Calculated properties

Crystal; System; Method; Remark; Result
W(110) (clean surface); "reaction C5H14NSi* → CH2* + C4H12NSi* at a full inhibitor layer of (dimethylamino)trimethylsilane (bound by SiMe3(NMe2) → SiC5H14N* + ½ H2; 2.0 per nm²), supercell area of 1.48 nm²"; transition-state theory on optB88-vdW//r²SCAN+rVV10; "r2SCAN+rVV10 missed its lab check on layers' densities and losses; faster ways of decomposing weren't searched; the product can fall back, so it assumes a further step that takes 1 s; the products may lie far above their lowest places; with estimated vibrations"; "log10 of the net rate per site in s⁻¹ at 150 °C, ignoring competing reactions 0.9; log10 of the net rate per site in s⁻¹ at 250 °C, ignoring competing reactions 0.6; log10 of the net rate per site in s⁻¹ at 350 °C, ignoring competing reactions 0.3; log10 of the net rate per site in s⁻¹ at 450 °C, ignoring competing reactions 0.1"
Ru(0001) (clean surface); "reaction [C2H4S2]H* + Hf(NMe2)4 → [C2H4S2]Hf(NMe2)3* + HNMe2 (Hf(NMe2)4 = tetrakis(dimethylamido)hafnium) at a full inhibitor layer of 1,2-ethanedithiol (bound by ethanedithiol → C2H5S2* + ½ H2; 3.2 per nm²), less one molecule per cell,, A = 1.57 nm², P = 10 Pa"; transition-state theory on rev-vdW-DF2//r²SCAN+rVV10; "not checked against measurements; with estimated vibrations"; "log10 of the net rate per site in s⁻¹ at 150 °C, ignoring competing reactions 2.1; log10 of the net rate per site in s⁻¹ at 250 °C, ignoring competing reactions 0.4; log10 of the net rate per site in s⁻¹ at 350 °C, ignoring competing reactions -0.7"
Cu(111) (clean surface); "reaction [C2H3O2]* + HfI4 → I* + [C2H3O2]HfI3* at a full inhibitor layer of acetic acid (bound by AcOH → C2H3O2* + ½ H2; 6.7 per nm²), A = 1.48 nm², P = 10 Pa"; transition-state theory on optB88-vdW//r²SCAN+rVV10; "not checked against measurements; a product has no bond to the surface, and might desorb; from a constrained structure, not a true saddle; the top may be a constrained point on the way into the layer; with estimated vibrations"; "log10 of the net rate per site in s⁻¹ at 150 °C, ignoring competing reactions 0.7; log10 of the net rate per site in s⁻¹ at 250 °C, ignoring competing reactions 0.3; log10 of the net rate per site in s⁻¹ at 350 °C, ignoring competing reactions -0.5"
bare cubic TaN(100), distorted; reaction Ru(EtCp)2 → Ru(EtCp)* + EtCp* (Ru(EtCp)2 = bis(ethylcyclopentadienyl)ruthenium), 1.54 nm² cell, gas at 10 Pa; transition-state theory on optB88-vdW//r²SCAN+rVV10; "r2SCAN+rVV10 missed its lab check on sticking probabilities; a higher saddle may lie on the way; a structure isn't fully relaxed; its electronic state is in doubt; the ideal slab's distortion is peculiar to this cell; the saddle may be that of another motion"; "log10 of the net rate per site in s⁻¹ at 150 °C, ignoring competing reactions 1.4; log10 of the net rate per site in s⁻¹ at 250 °C, ignoring competing reactions 0.9; log10 of the net rate per site in s⁻¹ at 350 °C, ignoring competing reactions 0.6; log10 of the net rate per site in s⁻¹ at 450 °C, ignoring competing reactions 0.4"
amorphous MoO3 with 4.1 OH per nm² (a model of molybdenum's native oxide), carrying the product of O-H* + Ru(tmm)(CO)3 → O-Ru(CO)3(tmm·H)*; reaction Ru(CO)3(tmm·H)* + H2 → RuH(CO)3(tmm·H)* + H* (with that H on an atom that held the fragment), A = 1.46 nm², P = 10 Pa; transition-state theory on HSE06-D3(BJ)//r²SCAN+rVV10; "not checked against measurements; a lower path may exist; its electronic state is in doubt; one patch of a glass that a learned potential made; the path was followed in a higher electronic state; the product can fall back, so it assumes a further step that takes 1 s; with estimated vibrations"; "log10 of the net rate per site in s⁻¹ at 150 °C, ignoring competing reactions -16.9; log10 of the net rate per site in s⁻¹ at 250 °C, ignoring competing reactions -15.6; log10 of the net rate per site in s⁻¹ at 350 °C, ignoring competing reactions -14.9; log10 of the net rate per site in s⁻¹ at 450 °C, ignoring competing reactions -14.4"
cobaltocene-exposed amorphous SiO2 (4.1 OH·nm⁻²) carrying O-Co(C5H5)* from reaction with O-H*, with CpH released; reaction Co(C5H5)* + H2 → CoH(C5H5)* + H* (with that H on an atom that held the fragment), A = 1.45 nm², P = 10 Pa; transition-state theory on r²SCAN+rVV10; "not checked against measurements; a spin crossing wasn't calculated; an unconfirmed saddle; one patch of a glass that a learned potential made; the precursor's own reaction is doubtful; the product can fall back, so it assumes a further step that takes 1 s; the slab has a lower form; with estimated vibrations"; "log10 of the net rate per site in s⁻¹ at 150 °C, ignoring competing reactions -17.2; log10 of the net rate per site in s⁻¹ at 250 °C, ignoring competing reactions -16.3; log10 of the net rate per site in s⁻¹ at 350 °C, ignoring competing reactions -15.7; log10 of the net rate per site in s⁻¹ at 450 °C, ignoring competing reactions -15.4"
bare TiN(100); "reaction [C5HF6O2]* + MoO2Cl2 → Cl* + [C5HF6O2]MoO2Cl* at a full inhibitor layer of hexafluoroacetylacetone (enol) (bound by Hhfac → C5HO2F6* + ½ H2; 2.8 per nm²), less one molecule per cell,, 1.78 nm² cell, gas at 10 Pa"; transition-state theory on optB88-vdW//r²SCAN+rVV10; "not checked against measurements; from a constrained structure, not a true saddle; in the adsorbed product the ligand only bridges to the surface; its electronic state is in doubt; no saddle was found; other bonds change too; with estimated vibrations"; "log10 of the net rate per site in s⁻¹ at 250 °C, ignoring competing reactions 4.2; log10 of the net rate per site in s⁻¹ at 400 °C, ignoring competing reactions 4.2; log10 of the net rate per site in s⁻¹ at 550 °C, ignoring competing reactions 4.1"
a-Ta2O5:OH (4.7 per nm²) with O-Ru(cymene)(chd·H)* from the O-H* + Ru(cymene)(chd) step; reaction Ru(cymene)(chd·H)* + H2 → Ru(chd·H)(H2)* + cymene (with the co-reactant's H-H bond parted), A = 1.27 nm², P = 10 Pa; transition-state theory on rev-vdW-DF2//r²SCAN+rVV10; "not checked against measurements; a lower path may exist; an approximate top, which may be no true saddle; an unconfirmed saddle; one patch of a glass that a learned potential made; the slab has a lower form; with estimated vibrations"; "log10 of the net rate per site in s⁻¹ at 150 °C, ignoring competing reactions -9.8; log10 of the net rate per site in s⁻¹ at 250 °C, ignoring competing reactions -7.3; log10 of the net rate per site in s⁻¹ at 350 °C, ignoring competing reactions -5.6; log10 of the net rate per site in s⁻¹ at 450 °C, ignoring competing reactions -4.3"
hydroxylated m-ZrO2(-111) surface (4.5 bridging OH/nm²); "reaction [C2H5O]* + Ru(tmm)(CO)3 → [C2H5O]Ru(tmm)(CO)2* + CO (Ru(tmm)(CO)3 = tricarbonyl(trimethylenemethane)ruthenium) at a full inhibitor layer of ethanol (bound by EtOH + OH* → C2H5O* + H2O; 4.5 per nm²), A = 1.33 nm², P = 10 Pa"; transition-state theory on rev-vdW-DF2//r²SCAN+rVV10; "not checked against measurements; an unconfirmed saddle; with estimated vibrations"; "log10 of the net rate per site in s⁻¹ at 150 °C, ignoring competing reactions -24.1; log10 of the net rate per site in s⁻¹ at 250 °C, ignoring competing reactions -19.7; log10 of the net rate per site in s⁻¹ at 350 °C, ignoring competing reactions -16.6"
amorphous HfO2 with 6.7 OH per nm²; "reaction O-H* + HfCpCl3 → O-HfCl3* + CpH (HfCpCl3 = trichloro(cyclopentadienyl)hafnium) at a full inhibitor layer of acetylacetone (enol) (bound by Hacac + OH* → C5H7O2* + H2O; 3.3 per nm²), less one molecule per cell,, 1.19 nm² cell, gas at 10 Pa"; transition-state theory on r²SCAN+rVV10; "not checked against measurements; one patch of a glass that a learned potential made; with estimated vibrations"; "log10 of the net rate per site in s⁻¹ at 150 °C, ignoring competing reactions -11.8; log10 of the net rate per site in s⁻¹ at 250 °C, ignoring competing reactions -10.0; log10 of the net rate per site in s⁻¹ at 350 °C, ignoring competing reactions -8.7"
amorphous Al2O3 with 7.2 OH per nm²; "reaction O-H* + Mo(NtBu)2(NMe2)2 → O-Mo(NtBu)2(NMe2)* + HNMe2 (Mo(NtBu)2(NMe2)2 = bis(tert-butylimido)bis(dimethylamido)molybdenum) at a full inhibitor layer of ethanol (bound by EtOH + OH* → C2H5O* + H2O; 5.4 per nm²), less one molecule per cell,, 1.11 nm² cell, gas at 10 Pa"; transition-state theory on ωB97M-V//r²SCAN+rVV10; "not checked against measurements; crowded by its periodic images; from a constrained structure, not a true saddle; one patch of a glass that a learned potential made; the slab has a lower form; the top may be a constrained point on the way into the layer; with estimated vibrations"; "log10 of the net rate per site in s⁻¹ at 150 °C, ignoring competing reactions -20.3; log10 of the net rate per site in s⁻¹ at 250 °C, ignoring competing reactions -17.5; log10 of the net rate per site in s⁻¹ at 350 °C, ignoring competing reactions -15.6"
adsorbate-free (111) surface of CoSi2 whose outermost trilayer is Si-Co-Si; "reaction Ru(tmm)(CO)3 → Ru(tmm)(CO)2* + CO* (Ru(tmm)(CO)3 = tricarbonyl(trimethylenemethane)ruthenium) at a full inhibitor layer of (dimethylamino)trimethylsilane (bound by SiMe3(NMe2) → SiC5H14N* + H*; 2.7 per nm²), less one molecule per cell,, A = 1.10 nm², P = 10 Pa"; transition-state theory on optB88-vdW//r²SCAN+rVV10; "not checked against measurements; from a constrained structure, not a true saddle; the top may be a constrained point on the way into the layer; with estimated vibrations"; "log10 of the net rate per site in s⁻¹ at 150 °C, ignoring competing reactions -8.2; log10 of the net rate per site in s⁻¹ at 250 °C, ignoring competing reactions -7.0; log10 of the net rate per site in s⁻¹ at 350 °C, ignoring competing reactions -6.1"
hydroxylated h-La2O3(0001) with 10.0 OH nm⁻²; "reaction HfCl4 → HfCl3* + Cl* at a full inhibitor layer of butanethiol (bound by BuSH + OH* → C4H9S* + H2O; 5.8 per nm²), less one molecule per cell,, A = 1.20 nm², P = 10 Pa"; transition-state theory on optB88-vdW//r²SCAN+rVV10; "not checked against measurements; from a constrained structure, not a true saddle; other bonds change too; the inhibitors move aside, over an unknown barrier; the product can fall back, so it assumes a further step that takes 1 s; the slab has a lower form; the surface has many forms, and lower ones may exist; the top may be a constrained point on the way into the layer; with estimated vibrations"; "log10 of the net rate per site in s⁻¹ at 150 °C, ignoring competing reactions -1.8; log10 of the net rate per site in s⁻¹ at 250 °C, ignoring competing reactions -2.0; log10 of the net rate per site in s⁻¹ at 350 °C, ignoring competing reactions -2.9"
Si(100)-(2×1), with one H on each dimer atom, carrying the product of Ru(dmbd)(CO)3 → Ru(dmbd)(CO)2* + CO; reaction Ru(dmbd)(CO)2* + H2 → Ru(dmbd)(CO)(H2)* + CO, 1.18 nm² cell, gas at 10 Pa; transition-state theory on optB88-vdW//r²SCAN+rVV10; "not checked against measurements; other bonds change too"; "log10 of the net rate per site in s⁻¹ at 150 °C, ignoring competing reactions -17.3; log10 of the net rate per site in s⁻¹ at 250 °C, ignoring competing reactions -13.1; log10 of the net rate per site in s⁻¹ at 350 °C, ignoring competing reactions -10.2; log10 of the net rate per site in s⁻¹ at 450 °C, ignoring competing reactions -8.2"
AlN(0001), with NH2 on three in four of the top Al atoms and NH3 on the rest, carrying the product of Mo(MeCp)(CO)2(NO) → Mo(MeCp)(CO)(NO)* + CO; reaction Mo(MeCp)(CO)(NO)* + H2 → MoH(CO)(NO)* + MeCpH, 1.00 nm² cell, gas at 10 Pa; transition-state theory on rev-vdW-DF2//r²SCAN+rVV10; "not checked against measurements; other bonds change too; the adsorbed and transition states count from slightly different forms of the surface; the polar slab has an unscreened field; the reference surface relaxed to a lower form"; "log10 of the net rate per site in s⁻¹ at 150 °C, ignoring competing reactions -13.8; log10 of the net rate per site in s⁻¹ at 250 °C, ignoring competing reactions -10.5; log10 of the net rate per site in s⁻¹ at 350 °C, ignoring competing reactions -8.3; log10 of the net rate per site in s⁻¹ at 450 °C, ignoring competing reactions -6.7"
a-Si3N4 slab terminated by NH2 (4.3 nm⁻²) and NH (4.3 nm⁻²); "reaction N-[C6H12BO2]* + Hf(NMe2)4 → N-Hf(NMe2)3* + [C6H12BO2]NMe2 (Hf(NMe2)4 = tetrakis(dimethylamido)hafnium) at a full inhibitor layer of pinacolborane (bound by HBpin + H* → BC6H12O2* + H2; 1.7 per nm²), less one molecule per cell,, A = 1.16 nm², P = 10 Pa"; transition-state theory on rev-vdW-DF2//r²SCAN+rVV10; "not checked against measurements; crowded by its periodic images; its edge-sharing tetrahedra may be unusually reactive; one patch of a glass that a learned potential made; the slab has a lower form; with estimated vibrations"; "log10 of the net rate per site in s⁻¹ at 150 °C, ignoring competing reactions -25.0; log10 of the net rate per site in s⁻¹ at 250 °C, ignoring competing reactions -21.7; log10 of the net rate per site in s⁻¹ at 350 °C, ignoring competing reactions -19.4"
Mo(110) (clean surface); "reaction MoCl5 → MoCl4* + Cl* at a full inhibitor layer of pinacolborane (bound by HBpin → BC6H12O2* + ½ H2; 2.6 per nm²), A = 1.54 nm², P = 10 Pa"; transition-state theory on optB88-vdW//r²SCAN+rVV10; "not checked against measurements; each molecule is taken to wait as the bound ion; from a constrained structure, not a true saddle; other bonds change too; the adsorbed precursor is ionized, so this holds only at about one per cell; the top may be a constrained point on the way into the layer; with estimated vibrations"; "log10 of the net rate per site in s⁻¹ at 250 °C, ignoring competing reactions -6.5; log10 of the net rate per site in s⁻¹ at 400 °C, ignoring competing reactions -2.3; log10 of the net rate per site in s⁻¹ at 550 °C, ignoring competing reactions -0.4"
OH/H-terminated Si0.5Ge0.5(100) (Si-OH and Ge-H on every dimer, alternating from side to side along the row); reaction Ru(tmm)(CO)3 → Ru(tmm)(CO)2* + CO (Ru(tmm)(CO)3 = tricarbonyl(trimethylenemethane)ruthenium), A = 1.22 nm², P = 10 Pa; transition-state theory on rev-vdW-DF2//r²SCAN+rVV10; "this method missed its lab check on sticking probabilities; one random arrangement of the alloy; with estimated vibrations"; "log10 of the net rate per site in s⁻¹ at 150 °C, ignoring competing reactions -15.0; log10 of the net rate per site in s⁻¹ at 250 °C, ignoring competing reactions -12.5; log10 of the net rate per site in s⁻¹ at 350 °C, ignoring competing reactions -10.7; log10 of the net rate per site in s⁻¹ at 450 °C, ignoring competing reactions -9.4"
Ge(100)-(2×1) with two H per dimer, one on each dimer atom; reaction Si2H6 → SiH2(SiH3)* + H*, A = 1.28 nm², P = 10 Pa; transition-state theory on optB88-vdW//r²SCAN+rVV10; "r2SCAN+rVV10 missed its lab check on sticking probabilities; with estimated vibrations"; "log10 of the net rate per site in s⁻¹ at 150 °C, ignoring competing reactions -13.3; log10 of the net rate per site in s⁻¹ at 250 °C, ignoring competing reactions -10.5; log10 of the net rate per site in s⁻¹ at 350 °C, ignoring competing reactions -8.9; log10 of the net rate per site in s⁻¹ at 450 °C, ignoring competing reactions -9.1"
disordered RuO2 layer on Ru(0001), with 3.8 OH per nm² (a model of ruthenium's native oxide); "reaction O-H* + Ru(EtCp)2 → O-Ru(EtCp)* + EtCpH (Ru(EtCp)2 = bis(ethylcyclopentadienyl)ruthenium) at a full inhibitor layer of butylphosphonic acid (bound by BuPO3H2 + OH* → PC4H10O3* + H2O; 3.8 per nm²), less one molecule per cell,, 1.57 nm² cell, gas at 10 Pa"; transition-state theory on rev-vdW-DF2//r²SCAN+rVV10; "not checked against measurements; from a constrained structure, not a true saddle; its electronic state is in doubt; one patch of a glass that a learned potential made; the final products' energy is unknown; the reference layer relaxed to a lower form; with estimated vibrations"; "log10 of the net rate per site in s⁻¹ at 150 °C, ignoring competing reactions -57.1; log10 of the net rate per site in s⁻¹ at 250 °C, ignoring competing reactions -46.5; log10 of the net rate per site in s⁻¹ at 350 °C, ignoring competing reactions -39.3"
w-CoO(0001) with a bridging OH density of 5.7 × 10¹⁴ cm⁻² (Co native oxide model); reaction Mo(PhEt)2 → Mo(PhEt)* + PhEt (Mo(PhEt)2 = bis(ethylbenzene)molybdenum), A = 1.40 nm², P = 10 Pa; transition-state theory on optB88-vdW//r²SCAN+rVV10; "r2SCAN+rVV10 missed its lab check on sticking probabilities; a lower path may exist; this method nearly closes the oxide's gap"; "log10 of the net rate per site in s⁻¹ at 150 °C, ignoring competing reactions 3.6; log10 of the net rate per site in s⁻¹ at 250 °C, ignoring competing reactions 2.7; log10 of the net rate per site in s⁻¹ at 350 °C, ignoring competing reactions 2.1; log10 of the net rate per site in s⁻¹ at 450 °C, ignoring competing reactions 1.7"
Pt(111) (clean surface); "reaction Ru(tmm)(CO)3 → C7H5O3Ru* + H* (by C-H scission; Ru(tmm)(CO)3 = tricarbonyl(trimethylenemethane)ruthenium) at a full inhibitor layer of acetic acid (bound by AcOH → C2H3O2* + ½ H2; 7.2 per nm²), A = 1.67 nm², P = 10 Pa"; transition-state theory on optB88-vdW//r²SCAN+rVV10; "not checked against measurements; a structure isn't fully relaxed; an inhibitor lifts off the surface, over an unknown barrier; from a constrained structure, not a true saddle; includes a rearrangement of the surface; other bonds change too; the final products' energy is unknown; the inhibitors move aside, over an unknown barrier; with estimated vibrations"; "log10 of the net rate per site in s⁻¹ at 150 °C, ignoring competing reactions -42.7; log10 of the net rate per site in s⁻¹ at 250 °C, ignoring competing reactions -34.9; log10 of the net rate per site in s⁻¹ at 350 °C, ignoring competing reactions -29.6"
amorphous WO3 with 4.1 OH per nm² (a model of tungsten's native oxide), carrying the product of Mo(PhEt)2 → Mo(PhEt)* + PhEt; reaction Mo(PhEt)* + H2 → MoH(PhEt·H)*, 1.46 nm² cell, gas at 10 Pa; transition-state theory on HSE06-D3(BJ)//r²SCAN+rVV10; "not checked against measurements; a higher saddle may lie on the way; a lower path may exist; one patch of a glass that a learned potential made; the precursor's own reaction is doubtful; the product can fall back, so it assumes a further step that takes 1 s; with estimated vibrations"; "log10 of the net rate per site in s⁻¹ at 150 °C, ignoring competing reactions -13.5; log10 of the net rate per site in s⁻¹ at 250 °C, ignoring competing reactions -12.9; log10 of the net rate per site in s⁻¹ at 350 °C, ignoring competing reactions -12.5; log10 of the net rate per site in s⁻¹ at 450 °C, ignoring competing reactions -12.1"